Calculated properties

[r2SCAN+rVV10] Bi2VSe4 (C2/m): band centre from the valence band top (filled shells, Se 4p) = -3.46 eV
[r2SCAN+rVV10] Na₃Ba₂PaTe₆ (C2/m, no. 12): band centre from the valence band top (filled shells, Te 5s) = -9.67 eV, electrons per atom (filled shells, Te 5p) = 4.9, band centre from the valence band top (filled shells, Te 5p) = -1.28 eV
[r2SCAN+rVV10] LiAgSnCl₄ (Imma, no. 74): band centre from the valence band top (filled shells, Cl 3p) = -2.86 eV
[r2SCAN+rVV10] CsGdS₂ (R3̄m, no. 166): band centre from the valence band top (filled shells, S 3p) = -1.29 eV
[r2SCAN+rVV10] Ba₃Ge₄P₆ (P2₁/m, no. 11): band centre from the valence band top (filled shells, P 3p) = -2.37 eV
[r2SCAN+rVV10] Fr3InBi2 (Ibam): band centre from the valence band top (filled shells, Bi 6p) = -1.05 eV
[r2SCAN+rVV10] Ag₂PuBr₆ (P2₁/c, no. 14): band centre from the valence band top (filled shells, Br 4p) = -2.58 eV
[r2SCAN+rVV10] C₁₈H₄₈Ge₄Si (R3, no. 146): band centre from the valence band top (filled shells, C 2p) = -3.93 eV, electrons per atom (filled shells, H 1s) = 0.7, band centre from the valence band top (filled shells, H 1s) = -5.05 eV
[r2SCAN+rVV10] BaMnSiSe₄ (P2₁/m, no. 11): band centre from the valence band top (filled shells, Se 4p) = -2.67 eV
[r²SCAN] Ag₂MgGeS₄ (I4̄, no. 82): band centre from the valence band top (filled shells, S 3p) = -2.82 eV
[r2SCAN+rVV10] CsBiMgI6 (P312): band centre from the valence band top (filled shells, I 5p) = -1.11 eV
[r2SCAN+rVV10] Rb₂SiTeSeS (C2/m, no. 12): band centre from the valence band top (filled shells, Te 5p) = -0.93 eV, electrons per atom (filled shells, Se 4p) = 4.9, band centre from the valence band top (filled shells, Se 4p) = -1.40 eV, electrons per atom (filled shells, S 3p) = 4.7, band centre from the valence band top (filled shells, S 3p) = -3.10 eV